First-principles data

We ran DFT-r2SCAN on Ba3AsO [No. 221] and found that its cell volume per atom is 29.7 Å^3/atom.

We ran PET-MAD-S 1.6 (machine-learned potential) on the point defect N_{P} in ordered In0.25Ga0.75P0.5As0.5 [No. 115] (on 1 of 8 sublattice sites) and found that its substitution energy E_sub is 1.41 eV.

We ran rev-vdW-DF2 on NbPd8 [No. 139] (remark: doubtful: it includes the strain energy of another functional's geometry) and found that its ΔE_f is -0.29 eV atom⁻¹.

When the (100) surface of AuAsTe [C2/m] (17.7 Å film) is calculated with DFT-HSE06 (remark: doubtful), the density of states N(E) averaged over approximately E_F ± 0.2 eV is 0.275 states/eV per atom.